{"compound": "Ag1 Sb1 Sr2", "space_group": "Fm-3m, No. 225", "method": "r²SCAN+rVV10", "bulk over shear modulus": 1.50, "longitudinal sound speed [km/s]": 3.63, "transverse sound speed [km/s]": 2.15, "mean sound speed [km/s]": 2.38, "Debye temperature [K]": 227, "minimum lattice thermal conductivity [W/(m K)]": 0.45}
{"compound": "B2 Fe3", "space_group": "Immm, No. 71", "method": "r2SCAN", "remark": "metallic, and in good metals electrons carry most of the heat", "bulk over shear modulus": 1.82, "longitudinal sound speed [km/s]": 7.36, "transverse sound speed [km/s]": 4.15, "mean sound speed [km/s]": 4.62, "Debye temperature [K]": 662, "minimum lattice thermal conductivity [W/(m K)]": 2.0}
{"compound": "C1 Mg1 Mn1 Y2", "space_group": "P4/mmm, No. 123", "method": "r2SCAN", "remark": "metallic, and in good metals electrons carry most of the heat", "bulk over shear modulus": 1.31, "longitudinal sound speed [km/s]": 5.90, "transverse sound speed [km/s]": 3.63, "mean sound speed [km/s]": 4.00, "Debye temperature [K]": 437, "minimum lattice thermal conductivity [W/(m K)]": 0.98}
{"compound": "Fe2 Pd1 Rh1", "space_group": "P4/mmm, No. 123", "method": "r2SCAN", "remark": "metallic, and in good metals electrons carry most of the heat", "bulk over shear modulus": 2.98, "longitudinal sound speed [km/s]": 5.32, "transverse sound speed [km/s]": 2.56, "mean sound speed [km/s]": 2.88, "Debye temperature [K]": 359, "minimum lattice thermal conductivity [W/(m K)]": 1.0}
{"compound": "CoAl3", "space_group": "C2/m", "method": "r2SCAN", "remark": "metallic, and in good metals electrons carry most of the heat", "bulk over shear modulus": 1.43, "longitudinal sound speed [km/s]": 7.88, "transverse sound speed [km/s]": 4.74, "mean sound speed [km/s]": 5.24, "Debye temperature [K]": 644, "minimum lattice thermal conductivity [W/(m K)]": 1.6}
{"compound": "CaYMg6", "space_group": "Amm2", "method": "r2SCAN", "remark": "metallic, and in good metals electrons carry most of the heat", "bulk over shear modulus": 3.23, "longitudinal sound speed [km/s]": 4.86, "transverse sound speed [km/s]": 2.27, "mean sound speed [km/s]": 2.56, "Debye temperature [K]": 257, "minimum lattice thermal conductivity [W/(m K)]": 0.60}
{"compound": "Ir1 Sc1 Te1", "space_group": "F-43m, No. 216", "method": "r2SCAN", "bulk over shear modulus": 2.16, "longitudinal sound speed [km/s]": 4.71, "transverse sound speed [km/s]": 2.52, "mean sound speed [km/s]": 2.81, "Debye temperature [K]": 304, "minimum lattice thermal conductivity [W/(m K)]": 0.72}
{"compound": "Hf1 Ni2 Ta3", "space_group": "Fmm2, No. 42", "method": "r2SCAN", "remark": "metallic, and in good metals electrons carry most of the heat", "bulk over shear modulus": 3.47, "longitudinal sound speed [km/s]": 4.42, "transverse sound speed [km/s]": 2.02, "mean sound speed [km/s]": 2.27, "Debye temperature [K]": 269, "minimum lattice thermal conductivity [W/(m K)]": 0.74}
{"compound": "Fe2 La2 S5", "space_group": "Cmc21, No. 36", "method": "r2SCAN", "bulk over shear modulus": 2.29, "longitudinal sound speed [km/s]": 5.02, "transverse sound speed [km/s]": 2.64, "mean sound speed [km/s]": 2.95, "Debye temperature [K]": 320, "minimum lattice thermal conductivity [W/(m K)]": 0.76}
{"compound": "Ir2 V2 Y1", "space_group": "I4/mmm, No. 139", "method": "r2SCAN", "remark": "metallic, and in good metals electrons carry most of the heat", "bulk over shear modulus": 2.78, "longitudinal sound speed [km/s]": 4.91, "transverse sound speed [km/s]": 2.42, "mean sound speed [km/s]": 2.72, "Debye temperature [K]": 309, "minimum lattice thermal conductivity [W/(m K)]": 0.79}
{"compound": "Al1 Pt6 Y2", "space_group": "C2/m, No. 12", "method": "r2SCAN", "remark": "metallic, and in good metals electrons carry most of the heat", "bulk over shear modulus": 2.93, "longitudinal sound speed [km/s]": 4.17, "transverse sound speed [km/s]": 2.02, "mean sound speed [km/s]": 2.27, "Debye temperature [K]": 258, "minimum lattice thermal conductivity [W/(m K)]": 0.66}
{"compound": "MoSi2", "space_group": "Pnma", "method": "r2SCAN", "remark": "metallic, and in good metals electrons carry most of the heat", "bulk over shear modulus": 1.28, "longitudinal sound speed [km/s]": 8.35, "transverse sound speed [km/s]": 5.16, "mean sound speed [km/s]": 5.69, "Debye temperature [K]": 702, "minimum lattice thermal conductivity [W/(m K)]": 1.8, "measured": "MoSi2 (I4/mmm): Debye temperature = 684 K"}
{"compound": "Ag1 Ga4 La5", "space_group": "P4/mmm, No. 123", "method": "r2SCAN", "remark": "metallic, and in good metals electrons carry most of the heat", "bulk over shear modulus": 2.13, "longitudinal sound speed [km/s]": 3.67, "transverse sound speed [km/s]": 1.98, "mean sound speed [km/s]": 2.21, "Debye temperature [K]": 219, "minimum lattice thermal conductivity [W/(m K)]": 0.47}
{"compound": "BaSrZn", "space_group": "P4/nmm", "method": "r²SCAN+rVV10", "remark": "metallic, and in good metals electrons carry most of the heat", "bulk over shear modulus": 1.53, "longitudinal sound speed [km/s]": 2.83, "transverse sound speed [km/s]": 1.67, "mean sound speed [km/s]": 1.85, "Debye temperature [K]": 162, "minimum lattice thermal conductivity [W/(m K)]": 0.30}
{"compound": "Au5 Bi1 Zn1", "space_group": "P4/mmm, No. 123", "method": "r2SCAN", "remark": "metallic, and in good metals electrons carry most of the heat", "bulk over shear modulus": 4.61, "longitudinal sound speed [km/s]": 3.07, "transverse sound speed [km/s]": 1.26, "mean sound speed [km/s]": 1.43, "Debye temperature [K]": 157, "minimum lattice thermal conductivity [W/(m K)]": 0.42}
{"compound": "Al3 Mg2 Mo1 S8", "space_group": "R-3m, No. 166", "method": "r2SCAN", "bulk over shear modulus": 2.31, "longitudinal sound speed [km/s]": 6.80, "transverse sound speed [km/s]": 3.57, "mean sound speed [km/s]": 3.99, "Debye temperature [K]": 443, "minimum lattice thermal conductivity [W/(m K)]": 1.1}